Task: estimate the DFT-LDA result for ZnHg$_2$Cd$_2$S$_5$ (Cm, monoclinic).
Answer: theoretical minimum direct band gap 0.557 eV

Task: estimate the PET-OMat-S (machine-learned potential) result for Nb6PtGa (Pm-3).
Answer: min. optical phonon freq. at Γ (imag. as negative) 92.02 cm-1

Q: What does rMS-RPBEl give for Mg2CdHgZnSe5 (Cm) (remark: doubtful: it includes the strain energy of another functional's geometry)?
A: The ΔH$_f$ is -0.8 eV/atom.

Q: What does HSE06 hybrid DFT give for BiMgBaH (P4/nmm, tetragonal)?
A: The theoretical minimum direct band gap is 1.573 eV, the m$_h$* (harmonic average over directions) is 0.274 m0, the Voigt–Reuss–Hill shear modulus is 21.62 GPa, the Young's modulus E in the Hill approximation is 52.51 GPa, the elastic stiffness constant C$_{11}$ is 77.71 GPa and the elastic stiffness constant C$_{12}$ is 13.28 GPa.

Q: What does SevenNet-0 (machine-learned potential) give for Pd$_5$FeV$_2$ (I4/mmm, tetragonal)?
A: The average volume per atom is 14 Å3/atom.

Q: What does HSE06 hybrid DFT give for Ruddlesden–Popper Ti$_3$Sr$_4$O$_{10}$ (-1.6% biaxial strain parallel to (110))?
A: The theoretical minimum direct band gap is 3.627 eV.

Task: estimate the GGA-PBEsol result for PtCuCa$_2$N (P4/mmm, tetragonal).
Answer: density of states N(E) averaged over approximately E$_F$ ± 0.2 eV 0.190 states/eV per atom, Voigt–Reuss–Hill shear modulus 48.97 GPa, Young's modulus E in the Hill approximation 124.2 GPa, elastic stiffness constant C$_{11}$ 154.9 GPa, elastic stiffness constant C$_{12}$ 35.87 GPa and elastic stiffness constant C$_{13}$ 49.04 GPa

Q: What does SevenNet-0 (machine-learned potential) give for Sc$_2$MgSiO$_6$ (R3, rhombohedral)?
A: The elastic stiffness constant C$_{44}$ is 85.47 GPa, the Poisson's ratio (Voigt–Reuss–Hill average) is 0.284, the longitudinal wave velocity of the polycrystalline aggregate is 8.654 km/s, the S-wave velocity of the polycrystalline material is 4.753 km/s and the Debye temperature from elastic constants is 724.3 K.

Task: estimate the r2SCAN meta-GGA result for AlIn$_4$Sb$_3$P$_2$ (Cm, monoclinic).
Answer: minimum distance from Al to its nearest neighbors 2.369 angstrom and maximum first-shell bond length around aluminum 2.683 angstrom

Task: estimate the HSE06 hybrid DFT result for Pb4SeTe3 (P4/mmm) (+1.5% biaxial strain in the (110) plane).
Answer: unit-cell parameter a 4.583 angstrom, length of lattice vector c 13.08 angstrom, mass density 7.804 g/cc, average nearest-neighbour interatomic distance 3.191 angstrom, minimum distance from Pb to its nearest neighbors 3.154 angstrom and maximum first-shell bond length around lead 3.384 angstrom

Task: estimate the r2SCAN meta-GGA result for AlGaS$_2$Se (Cm, monoclinic) ((100) plane strained biaxially by +1%, remaining dimensions unchanged) (remark: without LO-TO splitting).
Answer: ω$_{max}$(Γ) 495 cm-1

Task: estimate the PET-OMAD-S (machine-learned potential) result for Rh$_2$NbW$_5$ (P$\bar{4}$m2, tetragonal).
Answer: average volume per atom 15 Å3/atom

Task: estimate the GGA-PBEsol result for In$_4$P$_3$As (P3m1, trigonal).
Answer: Debye temperature from elastic constants 275.1 K

Q: What does SCAN+rVV10 give for HgMgS$_2$ (Pmc2$_1$, orthorhombic)?
A: The ΔH$_f$ is -0.9 eV/atom.

Q: What does TASK give for In$_2$LaRbI$_6$ (R3, rhombohedral)?
A: The theoretical minimum direct band gap is 2.821 eV.

Q: What does rVV10 give for SeOF2 (P1) (remark: without LO-TO splitting)?
A: The ω$_{max}$(Γ) is 931 cm-1.